First-principles data

Crystal, Symmetry, Case, Functional, Mass per unit volume [g/cm3], Relative volume difference from the pristine crystal with the same number of sites (uncertain by 0.5 percentage points or more) [%]
TaSi2, P6222, "antisite disorder, long-range order parameter 0.76, where 1 is ordered and 0 random", PBEsol, 8.94, 2.5